We ran MACE-MPA-0 (machine-learned potential) on MgCu$_2$TiSe$_4$ in No. 82 (remark: without LO-TO splitting) and found that its maximum zone-center phonon frequency (no LO-TO splitting) is 291 cm-1. When Al$_2$ZnSnN$_4$ in No. 6 (fixed Sc$_2$ZnSnN$_4$ cell) is calculated with PBEsol, the mean NN distance is 1.993 Å and the average Al-site bond length (4 nearest neighbors) is 2.038 Å. When NaLaTi$_2$O$_6$ in No. 123 is calculated with revTPSS, the calculated energy gap is 2.08 eV. We ran PBEsol+DMFT on B20 MnGe (uniaxial strain ε = -1.5% along [001]) and found that its maximum dynamically screened moment of a d shell in the paramagnetic state is 1.207 μB, its largest equal-time local magnetic moment of any d shell is 2.257 μB and its quasiparticle mass renormalization is 2.629. We ran PET-OMat-S (machine-learned potential) on CoRhAs$_2$ in No. 31 and found that its lowest optical phonon frequency at Γ (imaginary shown as negative) is 83.62 cm-1. We ran PBEsol on Ba$_3$Cr$_2$O$_8$ in No. 166 and found that its D(E) averaged from about 0.4 eV below to about 0.4 eV above E$_F$ is 0.398 states/eV per atom, its spin polarization near the Fermi level is 97.96 % and its maximum atom-resolved spin moment is 0.699 μB. When CsCdCO$_3$F in No. 187 is calculated with PBEsol, the calculated energy gap is 1.40 eV. When Ta$_7$W in No. 12 (shear strain of +2.25% between the [010] and [001] directions) is calculated with r2SCAN, the D(E) averaged from about 0.2 eV below to about 0.2 eV above E$_F$ is 1.080 states/eV per atom, the strain energy E$_s$ is 2.018 meV/atom and the shearing stress is 1.592 GPa.